Computed values

According to r2SCAN+rVV10, Cl12Na2Sr5 in C2/m has a DOS effective mass m_d* of the conduction band of 0.46 m_0, an electron effective density of states (Nc) at 300 K of 7.9e+18 cm^-3, a ΔE to next CB of 0.41 eV, a hole effective mass m_p* of 2.4 m_0, a hole density-of-states effective mass of 5.4 m_0 and a valence band effective density of states N_v at 300 K of 3.1e+20 cm^-3.

At the r2SCAN+rVV10 level, Tl2NpI2Cl4 in C2/m shows a DOS effective mass m_d* of the conduction band of 4.3 m_0, an electron effective density of states (Nc) at 300 K of 2.3e+20 cm^-3, an energy separation to the next conduction band of the same spin of 0.00 eV, an exchange splitting between the conduction band minima of the two spin channels of 0.79 eV, a hole effective mass m_p* of 4.0 m_0 and a hole density-of-states effective mass of 4.5 m_0.

According to r2SCAN meta-GGA, BaF3 in R-3m has a DOS effective mass m_d* of the conduction band of 29 m_0, an electron effective density of states (Nc) at 300 K of 3.9e+21 cm^-3, a hole effective mass m_p* of 7.6 m_0, a hole density-of-states effective mass of 18 m_0, a valence band effective density of states N_v at 300 K of 2e+21 cm^-3 and an energy separation to the next valence band of the same spin of 0.00 eV.

At the r2SCAN+rVV10 level, TlMnTiTe3 in P21/m shows a DOS effective mass m_d* of the conduction band of 3.3 m_0, an electron effective density of states (Nc) at 300 K of 1.5e+20 cm^-3, an energy separation to the next conduction band of the same spin of 0.00 eV, a hole effective mass m_p* of 1.5 m_0, a hole density-of-states effective mass of 3.5 m_0 and a valence band effective density of states N_v at 300 K of 1.7e+20 cm^-3.

At the r2SCAN meta-GGA level, CuAu-type In0.5Ga0.5P shows a DOS effective mass m_d* of the conduction band of 0.12 m_0, an electron effective density of states (Nc) at 300 K of 9.8e+17 cm^-3, a ΔE to next CB of 0.56 eV, a hole effective mass m_p* of 0.39 m_0, a hole density-of-states effective mass of 0.90 m_0 and a valence band effective density of states N_v at 300 K of 2.1e+19 cm^-3.

At the r2SCAN+rVV10 level, chalcopyrite-type Sb2SnZn shows a DOS effective mass m_d* of the conduction band of 0.023 m_0, an electron effective density of states (Nc) at 300 K of 8.6e+16 cm^-3, a ΔE to next CB of 0.54 eV, a hole effective mass m_p* of 0.27 m_0, a hole density-of-states effective mass of 0.86 m_0 and a valence band effective density of states N_v at 300 K of 2e+19 cm^-3. Measurements on Sb2SnZn (I-42d) find a hole mass of 0.031 m_e (valence band A).

According to r2SCAN+rVV10, C4H8N4 in P21/c has a DOS effective mass m_d* of the conduction band of 2.3 m_0, an electron effective density of states (Nc) at 300 K of 8.5e+19 cm^-3, a ΔE to next CB of 0.04 eV, a hole effective mass m_p* of 6.0 m_0, a hole density-of-states effective mass of 7.5 m_0 and a valence band effective density of states N_v at 300 K of 5.2e+20 cm^-3.

At the r2SCAN+rVV10 level, O9P4 in R-3c shows a DOS effective mass m_d* of the conduction band of 9.2 m_0, an electron effective density of states (Nc) at 300 K of 7e+20 cm^-3, a ΔE to next CB of 0.00 eV, a hole effective mass m_p* of 3.7 m_0, a hole density-of-states effective mass of 5.4 m_0 and a valence band effective density of states N_v at 300 K of 3.2e+20 cm^-3.

At the r2SCAN meta-GGA level, AlAuS2 in C2/c shows a DOS effective mass m_d* of the conduction band of 0.36 m_0, an electron effective density of states (Nc) at 300 K of 5.4e+18 cm^-3, a ΔE to next CB of 1.97 eV, a hole effective mass m_p* of 0.54 m_0, a hole density-of-states effective mass of 1.8 m_0 and a valence band effective density of states N_v at 300 K of 5.8e+19 cm^-3.

At the r2SCAN+rVV10 level, Cl6Na2SbTl in R3 shows a DOS effective mass m_d* of the conduction band of 9.5 m_0, an electron effective density of states (Nc) at 300 K of 7.4e+20 cm^-3, a ΔE to next CB of 0.00 eV, a hole effective mass m_p* of 1.7 m_0, a hole density-of-states effective mass of 1.6 m_0 and a valence band effective density of states N_v at 300 K of 5e+19 cm^-3.

According to r2SCAN meta-GGA, CuRbS2SeTi in P2_1/m has a DOS effective mass m_d* of the conduction band of 2.6 m_0, an electron effective density of states (Nc) at 300 K of 1e+20 cm^-3, a ΔE to next CB of 0.01 eV, a hole effective mass m_p* of 0.84 m_0, a hole density-of-states effective mass of 1.9 m_0 and a valence band effective density of states N_v at 300 K of 6.3e+19 cm^-3.

At the r2SCAN+U+rVV10 level, I6KRb2V in R-3 shows a DOS effective mass m_d* of the conduction band of 4.7 m_0, an electron effective density of states (Nc) at 300 K of 2.6e+20 cm^-3, an energy separation to the next conduction band of the same spin of 0.95 eV, an exchange splitting between the conduction band minima of the two spin channels of 1.26 eV, a hole effective mass m_p* of 2.7 m_0 and a hole density-of-states effective mass of 1.9 m_0.

According to r2SCAN meta-GGA, O6PbSr4 in R-3c has a DOS effective mass m_d* of the conduction band of 0.42 m_0, an electron effective density of states (Nc) at 300 K of 6.7e+18 cm^-3, a ΔE to next CB of 0.93 eV, a hole effective mass m_p* of 5.3 m_0, a hole density-of-states effective mass of 18 m_0 and a valence band effective density of states N_v at 300 K of 1.9e+21 cm^-3.

At the r2SCAN+U level, Cd2NiPaO6 in C2/m shows a DOS effective mass m_d* of the conduction band of 2.7 m_0, an electron effective density of states (Nc) at 300 K of 1.1e+20 cm^-3, an energy separation to the next conduction band of the same spin of 1.55 eV, an exchange splitting between the conduction band minima of the two spin channels of 1.35 eV, a hole effective mass m_p* of 1.1 m_0 and a hole density-of-states effective mass of 1.1 m_0.

According to r2SCAN meta-GGA, spodiosite-type AsCa2ClO4 has a DOS effective mass m_d* of the conduction band of 0.51 m_0, an electron effective density of states (Nc) at 300 K of 9.1e+18 cm^-3, a ΔE to next CB of 0.91 eV, a hole effective mass m_p* of 2.1 m_0, a hole density-of-states effective mass of 6.3 m_0 and a valence band effective density of states N_v at 300 K of 4e+20 cm^-3.

According to r2SCAN+rVV10, C14H11CrNO2 in P-1 has a DOS effective mass m_d* of the conduction band of 9.3 m_0, an electron effective density of states (Nc) at 300 K of 7.1e+20 cm^-3, a ΔE to next CB of 0.02 eV, a hole effective mass m_p* of 29 m_0, a hole density-of-states effective mass of 16 m_0 and a valence band effective density of states N_v at 300 K of 1.6e+21 cm^-3.

According to r2SCAN+rVV10, C5H6ClN3O in Pnma has a DOS effective mass m_d* of the conduction band of 6.3 m_0, an electron effective density of states (Nc) at 300 K of 3.9e+20 cm^-3, a ΔE to next CB of 0.00 eV, a hole effective mass m_p* of 6.3 m_0, a hole density-of-states effective mass of 12 m_0 and a valence band effective density of states N_v at 300 K of 1.1e+21 cm^-3.

According to r2SCAN+U, O6ScV2Zr in P1 has a DOS effective mass m_d* of the conduction band of 29 m_0, an electron effective density of states (Nc) at 300 K of 3.9e+21 cm^-3, an energy separation to the next conduction band of the same spin of 0.88 eV, a hole effective mass m_p* of 10 m_0, a hole density-of-states effective mass of 9.8 m_0 and a valence band effective density of states N_v at 300 K of 7.7e+20 cm^-3.

At the r2SCAN+rVV10 level, Cl6LiPbY in P-31c shows a DOS effective mass m_d* of the conduction band of 2.3 m_0, an electron effective density of states (Nc) at 300 K of 9e+19 cm^-3, a ΔE to next CB of 0.10 eV, a hole effective mass m_p* of 0.90 m_0, a hole density-of-states effective mass of 0.84 m_0 and a valence band effective density of states N_v at 300 K of 1.9e+19 cm^-3.

At the r2SCAN+U level, FeLi4O12W3 in P2 shows a DOS effective mass m_d* of the conduction band of 1.8 m_0, an electron effective density of states (Nc) at 300 K of 5.9e+19 cm^-3, an energy separation to the next conduction band of the same spin of 0.16 eV, an exchange splitting between the conduction band minima of the two spin channels of 0.06 eV, a hole effective mass m_p* of 21 m_0 and a hole density-of-states effective mass of 8.5 m_0.

According to r2SCAN+rVV10, C9H13Cl2NO2 in P2_1 has a DOS effective mass m_d* of the conduction band of 6.9 m_0, an electron effective density of states (Nc) at 300 K of 4.6e+20 cm^-3, a ΔE to next CB of 0.01 eV, a hole effective mass m_p* of 16 m_0, a hole density-of-states effective mass of 15 m_0 and a valence band effective density of states N_v at 300 K of 1.4e+21 cm^-3.

According to r2SCAN meta-GGA, PbP7 in P21/c has a DOS effective mass m_d* of the conduction band of 1.7 m_0, an electron effective density of states (Nc) at 300 K of 5.5e+19 cm^-3, a ΔE to next CB of 0.03 eV, a hole effective mass m_p* of 0.51 m_0, a hole density-of-states effective mass of 0.73 m_0 and a valence band effective density of states N_v at 300 K of 1.6e+19 cm^-3.

According to r2SCAN meta-GGA, DyNa4Pu3S8 in R-3m has a DOS effective mass m_d* of the conduction band of 17 m_0, an electron effective density of states (Nc) at 300 K of 1.7e+21 cm^-3, an energy separation to the next conduction band of the same spin of 0.00 eV, an exchange splitting between the conduction band minima of the two spin channels of 0.84 eV, a hole effective mass m_p* of 48 m_0 and a hole density-of-states effective mass of 16 m_0.

According to r2SCAN+U, Na2ZnMn2O6 in C2/m has a DOS effective mass m_d* of the conduction band of 2.5 m_0, an electron effective density of states (Nc) at 300 K of 9.7e+19 cm^-3, an energy separation to the next conduction band of the same spin of 0.22 eV, an exchange splitting between the conduction band minima of the two spin channels of 0.93 eV, a hole effective mass m_p* of 4.9 m_0 and a hole density-of-states effective mass of 5.4 m_0.

At the r2SCAN meta-GGA level, N6NpSr3Th2 in C2/m shows a DOS effective mass m_d* of the conduction band of 0.59 m_0, an electron effective density of states (Nc) at 300 K of 1.1e+19 cm^-3, an energy separation to the next conduction band of the same spin of 0.50 eV, an exchange splitting between the conduction band minima of the two spin channels of 0.10 eV, a hole effective mass m_p* of 2.1 m_0 and a hole density-of-states effective mass of 2.9 m_0.

At the r2SCAN+rVV10 level, As2Ba3P in P-62m shows a DOS effective mass m_d* of the conduction band of 0.45 m_0, an electron effective density of states (Nc) at 300 K of 7.6e+18 cm^-3, a ΔE to next CB of 0.61 eV, a hole effective mass m_p* of 1.5 m_0, a hole density-of-states effective mass of 2.2 m_0 and a valence band effective density of states N_v at 300 K of 8.2e+19 cm^-3.

At the r2SCAN+rVV10 level, tetragonal AuCsI3 perovskite in I4/mmm shows a DOS effective mass m_d* of the conduction band of 1.3 m_0, an electron effective density of states (Nc) at 300 K of 3.7e+19 cm^-3, a ΔE to next CB of 1.86 eV, a hole effective mass m_p* of 0.20 m_0, a hole density-of-states effective mass of 0.92 m_0 and a valence band effective density of states N_v at 300 K of 2.2e+19 cm^-3.

At the r2SCAN+U level, CrHO8Se3 in Pnma shows a DOS effective mass m_d* of the conduction band of 2.8 m_0, an electron effective density of states (Nc) at 300 K of 1.2e+20 cm^-3, an energy separation to the next conduction band of the same spin of 0.00 eV, a hole effective mass m_p* of 4.2 m_0, a hole density-of-states effective mass of 4.4 m_0 and a valence band effective density of states N_v at 300 K of 2.3e+20 cm^-3.

At the r2SCAN meta-GGA level, InTaF6 in Fm-3m shows a DOS effective mass m_d* of the conduction band of 14 m_0, an electron effective density of states (Nc) at 300 K of 1.3e+21 cm^-3, a ΔE to next CB of 0.00 eV, a hole effective mass m_p* of 1.5 m_0, a hole density-of-states effective mass of 3.4 m_0 and a valence band effective density of states N_v at 300 K of 1.6e+20 cm^-3.

According to r2SCAN+rVV10, MgPTe3 in R-3 has a DOS effective mass m_d* of the conduction band of 2.7 m_0, an electron effective density of states (Nc) at 300 K of 1.1e+20 cm^-3, a ΔE to next CB of 0.17 eV, a hole effective mass m_p* of 0.84 m_0, a hole density-of-states effective mass of 3.9 m_0 and a valence band effective density of states N_v at 300 K of 2e+20 cm^-3.

At the r2SCAN+U+rVV10 level, Cl8Ge2RbV in P-1 shows a DOS effective mass m_d* of the conduction band of 5.3 m_0, an electron effective density of states (Nc) at 300 K of 3e+20 cm^-3, an energy separation to the next conduction band of the same spin of 1.20 eV, an exchange splitting between the conduction band minima of the two spin channels of 1.21 eV, a hole effective mass m_p* of 2.8 m_0 and a hole density-of-states effective mass of 2.4 m_0.

According to r2SCAN+rVV10, C6H4Cl2MnN2 in P21/c has a DOS effective mass m_d* of the conduction band of 2.8 m_0, an electron effective density of states (Nc) at 300 K of 1.2e+20 cm^-3, an energy separation to the next conduction band of the same spin of 0.00 eV, a hole effective mass m_p* of 15 m_0, a hole density-of-states effective mass of 12 m_0 and a valence band effective density of states N_v at 300 K of 1e+21 cm^-3.